B1WC run on Zr4Rh4Bi3Sb (P-43m) finished: theoretical band gap E_g = 1.74 eV
LDA run on TiRe3S6Te2 (P3m1) finished: density of states within about 0.4 eV of the Fermi energy = 0.661 states/eV per atom, maximum local spin moment = 0.000 μB
PET-OMAD-S+D3(BJ) (machine-learned potential) run on GaAlSe2 (P-6m2), cell parameters taken from GaAlTe2 finished: lowest Γ-point phonon frequency excluding acoustic modes (imaginary reported as negative) = -26.20 1/cm
WC run on GeSi5N8 (F-43m), under an applied pressure of 2 GPa finished: theoretical band gap E_g = 3.47 eV
PBEsol run on CoNi3Pd2 (P3m1) finished: volume per atom = 12.0 Å³ per atom
PET-OMat-S (machine-learned potential) run on CsRbBi2S4 (C2) finished: bulk modulus K = 13 GPa
SevenNet-0 (machine-learned potential) run on Hf2InC MAX phase (remark: without LO-TO splitting) finished: top zone-centre optical mode = 481 1/cm
r²SCAN run on Rb2KTlBr4 (P2/m) finished: ε_s = 7.1
LDA run on ZrPt2Ag (P4/mmm) finished: density of states within about 0.2 eV of the Fermi energy = 0.295 states/eV per atom, mean Fermi velocity ⟨v_F⟩ = 6.585 10⁵ m/s
r²SCAN run on TaNb2Co2Mo (Cmmm), cell parameters taken from TaNb2W2Mo (remark: without LO-TO splitting) finished: top zone-centre optical mode = 205 1/cm
PBEsol run on Ba2LaRuO6 (P-1), +1% biaxial strain in the (100) plane (remark: not the ground state) finished: lowest Γ-point phonon frequency excluding acoustic modes (imaginary reported as negative) = 54.13 1/cm
PET-OMat-S (machine-learned potential) run on Na2SiSeO6 (R3), (11-20) in-plane biaxial strain of +2.25% finished: volume per atom = 11.4 Å³ per atom
PBEsol run on SrMn2NAs (Cmcm), on the lattice of CaMn2NAs finished: maximum local spin moment = 1.754 μB
SCAN run on Nb2Mo (Cmcm) finished: density of states within about 0.2 eV of the Fermi energy = 0.799 states/eV per atom
LDA run on Nb2S (P4/nmm), under uniaxial strain of +1% in the [110] direction finished: theoretical band gap E_g = 0.00 eV
r²SCAN run on CsInCl2 (C2/c) finished: ρ = 3.566 g cm⁻³, ⟨d_NN⟩ = 2.921 Å, a-axis lattice constant = 10.06 Å, b lattice parameter = 9.237 Å, lattice parameter c = 7.714 Å, angle between the a and c axes of the conventional cell = 124.1 °
PET-OMAD-S (machine-learned potential) run on NbMoN (P4/nmm) (remark: without LO-TO splitting) finished: top zone-centre optical mode = 594 1/cm
rev-vdW-DF2 run on 1T-NbTe2 (P-3m1), -1.5% strain along [1-100], no Poisson relaxation finished: density of states within about 0.2 eV of the Fermi energy = 0.686 states/eV per atom, mean Fermi velocity ⟨v_F⟩ = 4.259 10⁵ m/s, strain-induced change in total energy = 1.998 meV atom⁻¹, uniaxial stress σ (positive in tension) = -1.588 GPa
r2SCAN0 run on InSbS4 (P2/m), under uniaxial strain of -1.5% in the [010] direction finished: theoretical minimum direct band gap = 2.482 eV
PBEsol run on In7Sn3 (C2/m) finished: lowest Γ-point phonon frequency excluding acoustic modes (imaginary reported as negative) = 24.09 1/cm
LDA run on Cu2Al (Cmc21) finished: theoretical band gap E_g = 0.00 eV
HSE06 run on Nb2Ge (P-62m) finished: formation enthalpy = -0.46 eV per atom
HSE06 run on MgCd2O3 (P-3m1) finished: theoretical minimum direct band gap = 2.068 eV
r²SCAN run on Ti4NbCo (P4/mmm) finished: lowest Γ-point phonon frequency excluding acoustic modes (imaginary reported as negative) = 91.06 1/cm
r²SCAN run on Ga2Sc2AlN5 (R3m), under an applied pressure of 12 GPa finished: ε_s = 34.7
TASK run on Cu5Ge (P2/m) finished: density of states within about 0.4 eV of the Fermi energy = 0.282 states/eV per atom
vdW-DF3-opt1 run on Ti2PdZn (I4/mmm) finished: volume per atom = 14.9 Å³ per atom
PBEsol run on Pb2MgSSe2 (Imm2) (remark: without LO-TO splitting) finished: top zone-centre optical mode = 218 1/cm
HSE06 run on NiAgIn4 (P4/mmm) finished: volume per atom = 21.7 Å³ per atom
r2SCAN+D3(BJ) run on Sn3PtS4Se2Te2 (P1) (remark: without LO-TO splitting) finished: top zone-centre optical mode = 301 1/cm
r²SCAN run on Ta2Nb3HfC6 (P3m1) finished: density of states within about 0.4 eV of the Fermi energy = 0.310 states/eV per atom
HSE06 run on Pb3SnO (Pm-3m), on the lattice of Ca3SnO finished: density of states within about 0.2 eV of the Fermi energy = 0.170 states/eV per atom